Calculated properties

Calculations on Zr5CS5 (space group C2/m) with HSE06 yield a calculated band gap of 0.00 eV.
Calculations on ordered Cs0.25K0.5Li0.25Br (space group Cmcm) with HSE06 yield a calculated band gap of 5.59 eV.
With HSE06, we obtain for W2Mn2Ca3O12 (space group P1) a calculated band gap of 2.64 eV.
With HSE06, we obtain for Rb2Zn(SO4)2·6H2O (space group P2_1/c) a calculated band gap of 6.85 eV.
With HSE06, we obtain for Sn3CoNa3S8 (space group R-3m) (remark: HSE06's gap comes out well under the semilocal one, so its electrons may have settled in another state) a calculated band gap of 0.00 eV.
Calculations on C9H16N2O3 (space group P-1) with HSE06 yield a calculated band gap of 5.35 eV.
With HSE06, we obtain for CuAgSbTe3 (space group P2_1/m) a calculated band gap of 0.00 eV.
Calculations on RbBiSnBr6 (space group P312) with HSE06 yield a calculated band gap of 3.14 eV.